B-Ta2O5 in C2/c by r2SCAN => energy of formation -3.1 eV per atom [experiment: Ta2O5 (phase not stated): formation enthalpy -486 kcal/mol (298 K)]
HgPPt5(001) in No. 123 by RPA, on RPBE's structures => adsorption energy of H in the RPA -0.44 eV, adsorption energy of CO in the RPA -1.17 eV, adsorption energy of H less that of CO in the RPA 0.74 eV
Bi2O6S in No. 15 by HSE06 => net moment 0.0 μB per atom
chalcopyrite zinc tin phosphide(110) in No. 122 by RPBE => adsorption energy of H by RPBE -0.38 eV
Cu11LiNb4Te16 in No. 121 by HSEsol => calculated band gap with spin-orbit coupling 1.43 eV, density 6.17 g/cm³, energy above competing phases 15 meV/atom
Al4CaNi(100) in No. 63, without spin polarization by r2SCAN => surface energy 1.3 J/m²
As2Pb3 in No. 166 by r2SCAN+rVV10 => density 8.94 g/cm³, energy above competing phases -20 meV/atom, cohesive energy 3.19 eV/atom, states at Fermi level 0.17 per eV per atom
La2ICl5 in Pm by HSE06 => calculated least direct gap 4.68 eV, calculated band gap with spin-orbit coupling 4.43 eV